{"compound": "Ir3InAl2", "space_group": "P4/mmm", "method": "r²SCAN", "D(E) averaged from about 0.2 eV below to about 0.2 eV above EF [states/eV per atom]": 0.274, "orientationally averaged unscreened plasma frequency [eV]": 5.524, "in-plane Drude plasma frequency [eV]": 5.432, "bare c-axis plasma frequency ωp,c [eV]": 5.704, "orientation-averaged ρλ product [10⁻¹⁶ Ω m²]": 13.86, "ρ0λ within the basal plane [10⁻¹⁶ Ω m²]": 16.43}
{"compound": "CuO", "space_group": "P42/mmc, No. 131", "method": "SCAN+rVV10", "D(E) averaged from about 0.2 eV below to about 0.2 eV above EF [states/eV per atom]": 0.547, "mean Fermi velocity ⟨vF⟩ [10⁵ m/s]": 2.998}
{"compound": "SnPdPtMg", "space_group": "F-43m, No. 216", "method": "LDA", "D(E) averaged from about 0.2 eV below to about 0.2 eV above EF [states/eV per atom]": 0.352, "mean Fermi velocity ⟨vF⟩ [10⁵ m/s]": 9.435}
{"compound": "AsGa2Al2N5", "space_group": "R3m, No. 160", "method": "GGA-PBEsol", "D(E) averaged from about 0.2 eV below to about 0.2 eV above EF [states/eV per atom]": 0.435}
{"compound": "NiZrSi2", "space_group": "P4/nmm, No. 129", "method": "r2SCAN-L", "D(E) averaged from about 0.2 eV below to about 0.2 eV above EF [states/eV per atom]": 0.640}
{"compound": "AlMn2Mo", "space_group": "Fm-3m, No. 225", "system": "-1.5% biaxial strain parallel to (001)", "method": "r²SCAN", "remark": "doubtful", "D(E) averaged from about 0.2 eV below to about 0.2 eV above EF [states/eV per atom]": 0.427, "mean Fermi velocity ⟨vF⟩ [10⁵ m/s]": 3.483, "near-EF spin polarization [%]": -9.35, "largest atomic spin magnetic moment [μ_B]": 3.428, "E_strained − E_unstrained [meV per atom]": 3.048, "average in-plane stress (tensile positive) [GPa]": -2.124}
{"compound": "Pd5Sn", "space_group": "C2", "system": "on the lattice of Ag5Sn", "method": "r2SCAN+SOC", "D(E) averaged from about 0.2 eV below to about 0.2 eV above EF [states/eV per atom]": 0.705}
{"compound": "BiTi2", "space_group": "I4/mmm, No. 139", "system": "+2% biaxial strain parallel to (100)", "method": "MS0", "D(E) averaged from about 0.2 eV below to about 0.2 eV above EF [states/eV per atom]": 1.064}
{"compound": "CuSiS3", "space_group": "C2/m, No. 12", "method": "r2SCAN+rVV10", "D(E) averaged from about 0.2 eV below to about 0.2 eV above EF [states/eV per atom]": 0.256, "near-EF spin polarization [%]": -46.91, "largest atomic spin magnetic moment [μ_B]": 0.372}
{"compound": "Fe3Co2", "space_group": "C2/m, No. 12", "system": "+1.2% biaxial strain parallel to (001)", "method": "r²SCAN", "D(E) averaged from about 0.2 eV below to about 0.2 eV above EF [states/eV per atom]": 0.438, "near-EF spin polarization [%]": -38.68, "largest atomic spin magnetic moment [μ_B]": 2.873, "E_strained − E_unstrained [meV per atom]": 4.255, "average in-plane stress (tensile positive) [GPa]": 4.887}
{"compound": "ZrWC2", "space_group": "R-3m, No. 166", "method": "HSE", "D(E) averaged from about 0.2 eV below to about 0.2 eV above EF [states/eV per atom]": 0.224, "mean Fermi velocity ⟨vF⟩ [10⁵ m/s]": 7.247}
{"compound": "Hf4C2AsTe", "space_group": "P-6m2", "method": "WC", "D(E) averaged from about 0.2 eV below to about 0.2 eV above EF [states/eV per atom]": 0.306}
{"compound": "Ag2CaGe2", "space_group": "I4/mmm, No. 139", "system": "+2% [110] uniaxial strain", "method": "OFR2", "D(E) averaged from about 0.2 eV below to about 0.2 eV above EF [states/eV per atom]": 0.290, "E_strained − E_unstrained [meV per atom]": 1.289, "uniaxial normal stress (compression negative) [GPa]": 1.061}
{"compound": "InCr2B2", "space_group": "Cmmm, No. 65", "system": "+1.5% [010] uniaxial strain", "method": "GGA-PBEsol", "D(E) averaged from about 0.2 eV below to about 0.2 eV above EF [states/eV per atom]": 0.709, "E_strained − E_unstrained [meV per atom]": 1.350, "uniaxial normal stress (compression negative) [GPa]": 2.667}
{"compound": "In2EuO4I", "space_group": "P4/mmm, No. 123", "method": "LDA+U+SOC", "D(E) averaged from about 0.2 eV below to about 0.2 eV above EF [states/eV per atom]": 0.187, "largest atomic spin magnetic moment [μ_B]": 5.910, "largest magnitude of the atomic orbital moment μL [μ_B]": 0.727}
{"compound": "CdZnPb2As4", "space_group": "I-4", "method": "optB88-vdW", "D(E) averaged from about 0.2 eV below to about 0.2 eV above EF [states/eV per atom]": 0.083}